Computed values

1. O interstitial in amorphous Ga-Zn-O (Ga:Zn = 5:1), q = -1, d(O–Ga) = 1.82, 1.87 Å, d(O–Zn) = 1.97 Å: r2SCAN meta-GGA (remark: a learned potential made the glass) net charge on that O (Bader partitioning) -1.29 e
2. interstitial O in amorphous In-Ga-Zn oxide (In:Ga:Zn = 2:1:3), charge -1, with O bonded to Ga at 1.90 Å, Zn at 1.93 Å, Zn at 2.13 Å: r2SCAN meta-GGA (remark: a learned potential made the glass) net charge on that O (Bader partitioning) -1.01 e
3. O interstitial in amorphous In-Ga-O (In:Ga = 1:1), q = -1, d(O–Ga) = 1.89, 1.91 Å, d(O–In) = 2.24 Å: r2SCAN meta-GGA (remark: a learned potential made the glass) net charge on that O (Bader partitioning) -1.09 e